Computed values

Compound  Symmetry  System  Method  Remark  Result
Ge  -  substitutional In paired with substitutional C (InGe–CGe), at the measured lattice, charge -1, C3v symmetry, local vibrational mode: the 2nd highest of 2, mainly a stretch of In-C  HSE  -  harmonic mode frequency ω (64-site supercell, Brillouin zone sampled at one point) 528 cm⁻¹
the gas-phase protolysis WOCl2I2 + HI → WOClI3 + HCl  -  -  transition-state theory with Eckart tunneling on PBE0-D3(BJ)//ωB97X-D3(BJ)  the same calculation in ωB97M-V missed its lab check on rates  common logarithm of the high-pressure limiting rate coefficient in cm³ molecule⁻¹ s⁻¹ at 100 °C -19.3; common logarithm of the high-pressure limiting rate coefficient in cm³ molecule⁻¹ s⁻¹ at 200 °C -18.0; common logarithm of the high-pressure limiting rate coefficient in cm³ molecule⁻¹ s⁻¹ at 300 °C -17.2; common logarithm of the high-pressure limiting rate coefficient in cm³ molecule⁻¹ s⁻¹ at 400 °C -16.6
a single Mg adatom at an A step (with a square microfacet) of Pt(111)  -  -  RPBE  -  total-energy difference, adatom at the base of the step minus adatom on the terrace -0.859 eV
rhombohedral LaAlO₃  -  N replacing O (NO), net magnetization 0 μB (q = +3), 1 μB (q = +2), metastable geometry for q = +2  DD-r²SCAN + one-dimensional multiphonon theory with HSE06 coupling  it has rearranged away from the named sites; one charge is never the lowest (negative U); from an extrapolated curve; near or past the s-wave limit, so it only shows fast capture; such values missed their lab check badly, and real capture can be far faster  σn (direct multiphonon, 300 K, q = +3) 5.2e-13 cm²
the reaction SiH3CH3* → SiH2CH3* + H* on Si-terminated NbSi2(10-12) precovered with 9.1 Cl per nm²  -  1.53 nm² cell  r²SCAN+rVV10//rev-vdW-DF2  the same calculation in rev-vdW-DF2 missed its lab check on clean surfaces' barriers; the layer has a lower arrangement that the search missed; the surface itself rearranges; the layer rearranges into a higher form than its reference, and a lower one may exist; the search may have missed a lower arrangement of the layer; may include a further rebuilding of the surface; the barrier may be far too high, as the top wasn't joined to the reactant; getting through the layer probably has a higher barrier; no saddle, as the path falls straight to the products  highest energy on the proposed pathway, relative to the vapor-phase reactant 0.20 eV
monoclinic HfO₂  No. 14  Y replacing Hf paired with W replacing Hf (YHf–WHf), charge 0, spin 1/2, about C1 symmetry, nucleus: Hf with 7 O at 2.04 to 2.33 Å, 3.42 Å from the atom with the most spin  r²SCAN on HSE06 geometries  -  N↑ − N↓ in the atom's Voronoi cell 0.010 electrons
B impurity at the Ru(0001)/Ti(0001) CSL interface  -  solute replacing Ru at its most open site, area per solute 1.01 nm², 16:13 surface unit-cell matching, misorientation 13.9°, Ti ε = 2.2% / 2.2%  r²SCAN  not checked against measurements; an idealized interface, with no sites tried inside the Ti  solute binding energy relative to an interstitial site in bulk Ru, negative if bound -0.88 eV
dissociation of adsorbed CH₃CH₂I to adsorbed CH₃CHI and H on Ir(111) with 3.1 preadsorbed acetylacetonate ligands per nm²  -  1.61 nm² cell, acac: acetylacetonate  rev-vdW-DF2  this method missed its lab check on clean surfaces' barriers; the layer has a lower arrangement that the search missed; the layer rearranges into a higher form than its reference, and a lower one may exist; the search may have missed a lower arrangement of the layer; it binds differently on the clean surface; the clean surface's cell may differ in width  ETS(covered) − ETS(clean), both relative to the gas phase 2.02 eV
DEZ precursor on the otherwise clean ZrN(100) surface  -  coverage 0.73 × 10¹⁴ cm⁻², molecular state  vdW-DF2  -  shortest bond from adsorbate Zn to surface N 2.21 angstrom
aqueous OH⁻-induced Ge–Ge bond cleavage in Ge(OGeH₃)₂(GeH₃)–GeH₃, a cluster model for germanium beneath its native oxide  -  3 extra explicit H2O, [etchant] = 1 M, associative pathway  r²SCAN-D4/SMD//B3LYP-D4  this method missed its lab check  relative free energy of the product complex (PC) at 25 °C, with the sum of the isolated reactants set to zero -2.1 kJ/mol
dissociation of adsorbed RuF₄ into adsorbed RuF₃ and F on the C-covered, Al-terminated RuAl(100) surface (7.4 C nm⁻²)  -  1.07 nm² surface supercell  r²SCAN+rVV10//rev-vdW-DF2  the same calculation in rev-vdW-DF2 missed its lab check on clean surfaces' barriers; the surface itself rearranges; the layer rearranges into a lower form than its reference; the layer has a lower arrangement that the search missed; counts from the reactant's rearranged layer; the search may have missed a lower arrangement of the layer; further bonds break past the saddle  activation energy from the adsorbed reactant 0.44 eV
bixbyite In2O3  Ia-3  Ge on In's site next to Mg on In's site, charge +1, spin 1/2, on the In site with 6 O at a mean 2.18 Å and the In site with 6 O at a mean 2.19 Å, about C1 symmetry, nucleus: O with 1 Mg at 2.09 Å and 3 In at 2.21 to 2.23 Å, 2.53 Å from the atom with the most spin  r²SCAN on HSE06 geometries  a lower, rearranged state exists; in a test radical the isotropic part was over 25% off the all-electron value  ¹⁷O hyperfine coupling (Axx + Ayy + Azz)/3 -38.7 MHz; ¹⁷O dipolar hyperfine coupling T (A∥ = a_iso + 2T) -31.1 MHz
MgO  Fm-3m  recoiling Mg atom, bonded to 6 O, 184-atom cell at 0 K, kicked along [-1 0.09 0.76], 37° from pointing at a bonded neighbour, on a line that passes 0.5 Å from the Mg atom 2.9 Å ahead, one trajectory after a recoil of 74 eV  r²SCAN molecular dynamics  -  potential energy relative to the perfect crystal at 3.25 fs 4.83 eV; potential energy relative to the perfect crystal at 4.67 fs 10.29 eV; potential energy relative to the perfect crystal at 7.14 fs 18.98 eV; potential energy relative to the perfect crystal at 10.48 fs 34.95 eV; potential energy relative to the perfect crystal at 15.55 fs 20.76 eV; potential energy relative to the perfect crystal at 22.49 fs 30.95 eV
4H-SiC  -  Si monovacancy paired with S replacing C (VSi–SC), on a hexagonal C lattice site and a quasi-cubic Si lattice site, total spin moment 2 μB in the 0 charge state and 1 μB in the -1 charge state  HSE  the spin is unsure; such values missed their lab check  full width at half maximum of the emission band at 0 K for electron capture at charge 0 0.29 eV; free-to-bound emission linewidth at 0 K (hole capture in charge state -1) 0.35 eV
gaseous BH(PH3)  -  name: hydrido(phosphine)boron  binary-encounter-Bethe (BEB) theory on G0W0 levels//ωB97X-D3(BJ)  not checked against measurements  electron kinetic energy at the ionisation cross-section peak (E_peak) 58 eV
ZrBr₂/D0_23-ZrAl₃(110) (Al-terminated)  -  -  rev-vdW-DF2  this method missed its lab check  formation energy referenced to solid Zr and gas-phase HBr and H₂ -4.13 eV
gaseous VO2  -  name: vanadium dioxide  G0W0@ωB97X-D3(BJ)//ωB97X-D3(BJ)  not checked against measurements  binding energy of occupied level 1 counted down from the HOMO, degenerate levels counted once 9.1 eV; binding energy of occupied level 2 counted down from the HOMO, degenerate levels counted once 10.5 eV; binding energy of occupied level 3 counted down from the HOMO, degenerate levels counted once 11.4 eV; binding energy of occupied level 4 counted down from the HOMO, degenerate levels counted once 11.6 eV; binding energy of occupied level 5 counted down from the HOMO, degenerate levels counted once 11.8 eV; binding energy of occupied level 6 counted down from the HOMO, degenerate levels counted once 12.4 eV
As substituting for Si at the coincidence interface of tetragonal MoSi2(110) with Ta-terminated WC-type TaN(0001)  -  substituting on the most open Si site, one solute atom per 0.71 nm², matched at 4:9 surface cells, rotated by 0.1°, TaN strained by 2.8% and 2.5%  r²SCAN  not checked against measurements; an idealized interface, with no sites tried inside the TaN  solute segregation energy, referenced to a substitutional site in bulk MoSi₂ (negative values favour segregation) 0.03 eV
hexagonal La₂O₃  -  Cr replacing La (CrLa), spin state with total moment 3 μB for defect charge 0 and 4 μB for defect charge -1  HSE  the host also self-traps holes; such energies were too low in their lab check  vertical luminescence energy for valence-band hole capture, initial defect charge -1 1.22 eV; vertical photoionisation energy for hole release from charge state 0 4.85 eV
polar orthorhombic ZrO₂ (space group Pca2_1) with 6.25% of the cations replaced by Al and 3.12% of the anions replaced by Cl  -  relaxed lattice parameters and positions (zero stress), one Zr₃₀Al₂O₆₂Cl₂ SQS, no configurational averaging  LDA  not checked against measurements; uncertain, as one strain is very soft  Hill-averaged bulk modulus 199 GPa; shear modulus (Voigt–Reuss–Hill average) 97 GPa
hydroxylated α-Al₂O₃(0001) with 15.3 bridging OH/nm²  -  reaction O-H* + Mn(EtCp)2 → O-Mn(EtCp)* + EtCpH (first ligand exchange), surface cell area 1.37 nm²  r²SCAN+rVV10  crowded by its periodic images  zero-point energy correction to the activation energy from the adsorbed state -0.16 eV
Ti₂AlC  No. 194  cleavage fracture on (101̄0) planes, MAX phase  r²SCAN  this method missed its lab check; r2SCAN probably overstates the clean faces' magnetism; leaves out plastic flow and lattice trapping  Griffith K_Ic for the least tough crack-front direction 1.12 MPa m^0.5; highest mode-I Griffith critical stress intensity KG among all crack-front directions 1.14 MPa m^0.5
the reactant complex of the gas-phase protolysis MoF5 + (CH3)2NNH2 → Mo(CH3N(CH3)NH)F4 + HF  -  doublet  ωB97M-V//ωB97X-D3(BJ)  not checked against measurements  enthalpy relative to the separated reactants at 298 K -149.5 kJ/mol
Ga-Zn-O in the amorphous phase (Ga:Zn at. ratio 5:1)  -  Ga atom (bonded to 4 O; to 5 O without the defect; 1.96 Å from the defect) at an O vacancy holding one H (charge +1; as H on metal; the missing O was bonded to 3 Ga; nearest metals Ga at 1.6 Å, Ga at 2.0 Å, Ga at 3.0 Å, Ga at 3.1 Å and Zn at 3.3 Å)  r²SCAN  not checked against measurements; a learned potential made the glass; includes a lasting rearrangement of the glass; without the cell's charged background, about 0.2 eV higher per unit of positive charge; with the core hole its sign may differ  initial-state Ga 1s core-level binding energy shift relative to the Ga average in the defect-free film 0.55 eV; initial-state chemical shift of the Ga 1s XPS binding energy from the same atom's defect-free value 0.20 eV
InAs  No. 216  compressed along the [111] axis, cell otherwise free to relax  r²SCAN  -  [11̄0] lateral strain at a longitudinal compressive strain of 12% 3.3 %; [11̄0] lateral strain at a longitudinal compressive strain of 14% 4.0 %; [11̄0] lateral strain at a longitudinal compressive strain of 16% 4.7 %; [11̄0] lateral strain at a longitudinal compressive strain of 18% 5.4 %
Si(001)–SiO₂ interface model 2  -  O atom (bonded to 2 Si at 1.62 Å with an angle of 132°; 3.2 Å from the defect's centre; 4.8 Å into the amorphous SiO2 from the other interface) at interstitial H (charge -1; 3.8 Å into the amorphous SiO2 from the interface) in a stack  r²SCAN ΔSCF on HSE06 geometries  atoms' shifts narrowly missed their lab check; one small model of the interface  ΔEB(O 1s) referenced to the average line position inside the a-SiO₂ layer without the defect -0.56 eV
a-SiO₂ on a-InGaZnO₄  -  In atom (bonded to 5 O at 2.08 to 2.20 Å; 3.4 Å from the defect's centre; 6.4 Å into the amorphous InGaZnO4 from the other interface) at an O vacancy with added 2 H (charge +4; 6.0 Å into the amorphous InGaZnO4 from the interface) in a stack  HSE  one small model of the interface; includes a wider rearrangement of the stack; an unsure alignment; the passivant doesn't stay bonded at the defect  In IAO charge (ground state) 1.19 e
Si(110)-H surface (one H on each top Si atom) at an adsorbed HCl coverage of 3.2 per nm²  -  removal of one surface atom as SiCl4(g), surface unit cell of 1.25 nm²  r²SCAN+rVV10  not checked against measurements; a rebuilt layer, which a real surface needn't reach; an upper bound  removal energy at the easiest site found, with any ligands taken from the surface 0.30 eV
non-crystalline InGaZnO₄ formed by cooling at 3 kelvin per picosecond  -  O atom (neighbours Zn at 1.92 Å (which has 4 O), In at 2.05 Å (5 O), In at 2.13 Å (6 O); 3.24 Å from the defect) at an O vacancy holding one H (charge 0; as H on metal; the missing O was bonded to 1 In, 1 Ga and 2 Zn; nearest metals Ga at 2.0 Å, In at 2.1 Å, Zn at 2.1 Å, Ga at 2.9 Å and Zn at 3.3 Å)  HSE06 on r²SCAN geometries  a learned potential made the glass; this form is never the stable one in HSE06  integrated s spin density within the atom's PAW sphere 0.005 electrons; p-projected spin density integrated over the atomic PAW sphere 0.080 electrons
α-cristobalite SiO₂(101) at a hydroxyl coverage of 4.9 nm⁻² (one OH per silanol Si)  -  reaction O-SiH2(NEt2)* + O → O-SiH2(NEtCHMe)* + OH (hydrogen abstraction by a radical; following O-H* + SiH2(NEt2)2 → O-SiH2(NEt2)* + HNEt2; the grafted Si is bonded to one O of the surface), 1.63 nm² surface cell  HSE06-D3(BJ)//r²SCAN+rVV10  not checked against measurements  ΔE from infinitely separated reactants to infinitely separated products -0.44 eV
TiN  No. 225  atomic H adsorbate on the (100)-oriented surface, surface: vicinal (501), unreconstructed, step direction: [010], terrace width: 10.5 Å, coverage: 1 H per 8.4 Å of step, site: terrace center, N neighbors: 1 (terrace)  GGA-PBEsol  not checked against measurements; on a coarse k-mesh; may be a saddle  relative energy ΔE with respect to the preferred site in the middle of the terrace 0.19 eV
a single Ir adatom at an A step (with a square microfacet) of Hf(0001)  -  -  transition-state theory on PBEsol  the same calculation in r2SCAN+rVV10 missed its lab check on barriers  rate constant k(25 °C) per path for terrace hops 22000 s⁻¹; rate constant k(100 °C) per path for terrace hops 920000 s⁻¹; rate constant k(250 °C) per path for terrace hops 6.6e+07 s⁻¹; rate constant k(400 °C) per path for terrace hops 7.1e+08 s⁻¹